Computed values

When an O atom (neighbours Zn at 1.91 Å (which has 4 O), In at 2.09 Å (5 O), In at 2.18 Å (6 O), In at 2.27 Å (6 O)) in amorphous InGaZnO₄ (a-InGaZnO₄) (defect-free quenched configuration #4, spectral broadening 1 eV, measured ZnO peak used as the energy calibration standard) is calculated with r2SCAN with half a core hole (remark: such values missed their lab check; a learned potential made the glass), the O K-edge absorption threshold (taken at a cross-section of 0.25 Mb) is 531.99 eV, the normalized first moment of the O K-edge XAS spectrum over 528–548 eV is 538.68 eV, the photon energy of the 1st of 3 absorption maxima at the oxygen K edge is 534.3 eV, the energy of the 2nd of 3 peaks in the O K-edge XANES is 537.1 eV and the oxygen K-edge NEXAFS peak position (3rd peak out of 3) is 539.6 eV. When trichloro(propyl)silane adsorbed on methyl-functionalized amorphous SiO₂ (model of SiOCH) with 2.8 Si-CH₃/nm² and 1.4 OH/nm² (1.45 nm² supercell) is calculated with transition-state theory on ωB97M-V//r2SCAN+rVV10 (remark: not checked against measurements; one patch of a glass that a learned potential made; the slab may have a lower form), the Arrhenius activation energy of molecular desorption at 250 °C is 0.60 eV, the log10(k_des/s⁻¹) for molecular desorption at 150 °C is 10.3, the log10(k_des/s⁻¹) for molecular desorption at 250 °C is 11.6, the log10(k_des/s⁻¹) for molecular desorption at 350 °C is 12.5 and the log10(k_des/s⁻¹) for molecular desorption at 450 °C is 13.2.